the gas-phase dissociation WF5(OtBu)⁻ → WF5 + OtBu⁻ by ωB97M-V//ωB97X-D3(BJ) (remark: not checked against measurements) => dissociation energy at 0 K 4.65 eV